First-principles data

At the PET-OMat-S (machine-learned potential) level, HfWO₄ (I4̄m2) (remark: doubtful: it relaxed to a cell whose proportions differ from the given one's by over 8%) shows an elastic stiffness coefficient c44 of 11.72 GPa and a νH of 0.411.

According to MACE-MPA-0 (machine-learned potential), CdIn2GeO6 (P-6m2) has an elastic stiffness coefficient c44 of 34.61 GPa, a νH of 0.348, an aggregate compressional wave velocity VP of 4.381 km s⁻¹, a speed of sound (shear waves, polycrystal) of 2.116 km s⁻¹ and a ΘD (elastic) of 295.1 K.

According to MACE-MPA-0 (machine-learned potential), CsAu3Se2 (P-3m1) (on the lattice of CsAu3S2) has an elastic stiffness coefficient c44 of 4.91 GPa, a νH of 0.314, an aggregate compressional wave velocity VP of 1.272 km s⁻¹, a speed of sound (shear waves, polycrystal) of 0.663 km s⁻¹ and a ΘD (elastic) of 68.22 K.

At the PBE+D3(BJ) level, B2NP (P-6m2) shows an elastic stiffness coefficient c44 of 8.86 GPa and a νH of 0.290.

At the PET-OMat-S (machine-learned potential) level, CuCo₄Ni₃ (P4̄m2) shows an elastic stiffness coefficient c44 of 128.9 GPa, a νH of 0.292, an aggregate compressional wave velocity VP of 5.717 km s⁻¹, a speed of sound (shear waves, polycrystal) of 3.096 km s⁻¹ and a ΘD (elastic) of 463.6 K.

According to GFN1-xTB (tight binding), ordered Sn₀.₁₂₅Si₀.₈₇₅ (P4̄m2) has an elastic stiffness coefficient c44 of 45.29 GPa, a νH of 0.294, an estimated Vickers hardness (empirical correlation) of 5.881 GPa, an aggregate compressional wave velocity VP of 6.858 km s⁻¹, a speed of sound (shear waves, polycrystal) of 3.703 km s⁻¹ and a ΘD (elastic) of 432.4 K.

At the SevenNet-l3i5 (machine-learned potential) level, InGa₂P₃ (P6₃mc) shows an elastic stiffness coefficient c44 of 29.41 GPa, a νH of 0.268, an estimated Vickers hardness (empirical correlation) of 5.215 GPa, an aggregate compressional wave velocity VP of 5.079 km s⁻¹, a speed of sound (shear waves, polycrystal) of 2.859 km s⁻¹ and a ΘD (elastic) of 334.3 K.

According to AM05, Pd has an elastic stiffness coefficient c44 of 76.74 GPa. In the lab, it shows a C44 of 71.2 GPa (0 K, adiabatic).